First-principles data

a wurtzite-structured AlN(0001) thin film with boron-terminated TiB2(0001) top and bottom electrodes shorted together (8 cation layers, AlB2-type TiB2 pseudomorphic to the film, single ferroelectric domain, abrupt junctions) was studied in TASK on r²SCAN+rVV10 geometries (remark: the same calculation in r2SCAN+rVV10 missed its lab check; includes any change in the interface's bonding), where its n-type SBH difference between polarization states (away from minus toward the electrode) equals -1.34 eV. a short-circuited Ir(111)/Hf0.5Zr0.5O2(001)/Ir(111) capacitor with a polar Pca2_1 film (8 cation planes in the ordered alloy film, lattice mismatch taken up by straining the fcc iridium, sharp-interface monodomain model, polarization relative to the cubic fluorite parent) was studied in PBEsol with a finer k-mesh on r²SCAN+rVV10 geometries (remark: the same calculation in r2SCAN+rVV10 missed its lab check; the electrode is strained by up to 6.7%; includes any change in the interface's bonding), where its n-type SBH difference between polarization states (away from minus toward the electrode) equals -0.10 eV. a short-circuited W(110)/Hf0.5Zr0.5O2(001)/W(110) capacitor with a polar Pca2_1 film (8 cation planes thick, ordered alloy, bcc W strained to fit the film, abrupt single-domain model, polarization counted from cubic fluorite, with 1/2 F added for each outermost cation at its top interface, at the bottom electrode) was studied in TASK on r²SCAN+rVV10 geometries (remark: the same calculation in r2SCAN+rVV10 missed its lab check; includes any change in the interface's bonding), where its n-type SBH difference between polarization states (away from minus toward the electrode) equals -0.22 eV. a (001)-oriented SrRuO3/P4mm-PbTiO3/SrRuO3 heterostructure with SrO-terminated electrodes under short-circuit boundary conditions (17 cation planes thick, ending in TiO2, cubic perovskite SrRuO3 strained to fit the film, abrupt single-domain model, with Hf in place of all the outermost cations at its top interface, at the top electrode) was studied in r²SCAN+rVV10 (remark: this method missed its lab check; sensitive to spin; a band edge is near the Fermi level in r2SCAN+rVV10, so carriers may spill into the film; carriers spilled into the film in r2SCAN+rVV10, so barriers and fields reflect a pinned band edge, not the interface; includes any change in the interface's bonding), where its n-type SBH difference between polarization states (away from minus toward the electrode) equals 0.85 eV, its thick-film-scaled ΔΦB for electrons (P away from electrode − P toward electrode) equals 1.31 eV and its effective screening length of the metal–ferroelectric interface equals 0.063 Å. Within PBEsol on r²SCAN+rVV10 geometries, a shorted capacitor of wurtzite Al0.67Sc0.33N (0001) between Pt(111) electrodes (8 cation planes thick, ordered alloy with zigzag chains of the rarer cation, fcc Pt strained to fit the film, abrupt single-domain model, with Si in place of all the outermost cations at its top interface, at the bottom electrode) (remark: the same calculation in r2SCAN+rVV10 missed its lab check; an electrode reconstructed; includes any change in the interface's bonding) is found to have an n-type SBH difference between polarization states (away from minus toward the electrode) of -0.37 eV. a shorted capacitor of polar (Pca21) Hf0.5Zr0.5O2 (001) between Si-ended WSi2(001) electrodes (8 cation planes thick, ordered alloy, tetragonal WSi2 strained to fit the film, abrupt single-domain model, polarization counted from cubic fluorite) was studied in PBEsol with a finer k-mesh on r²SCAN+rVV10 geometries (remark: the same calculation in r2SCAN+rVV10 missed its lab check; includes any change in the interface's bonding), where its n-type SBH difference between polarization states (away from minus toward the electrode) equals -0.48 eV. a wurtzite-structured GaN(0001) thin film with zirconium-terminated ZrB2(0001) top and bottom electrodes shorted together (8 cation layers, AlB2-type ZrB2 pseudomorphic to the film, single ferroelectric domain, abrupt junctions) was studied in PBEsol with a finer k-mesh on r²SCAN+rVV10 geometries (remark: the same calculation in r2SCAN+rVV10 missed its lab check; carriers spilled into the film in r2SCAN+rVV10, so barriers and fields reflect a pinned band edge, not the interface; includes any change in the interface's bonding), where its n-type SBH difference between polarization states (away from minus toward the electrode) equals -1.45 eV. a shorted capacitor of polar (Pca21) ZrO2 (001) between Mo(110) electrodes (8 cation planes thick, bcc Mo strained to fit the film, abrupt single-domain model, polarization counted from cubic fluorite) was studied in RPBE on r²SCAN+rVV10 geometries (remark: the same calculation in r2SCAN+rVV10 missed its lab check; includes any change in the interface's bonding), where its n-type SBH difference between polarization states (away from minus toward the electrode) equals 0.19 eV.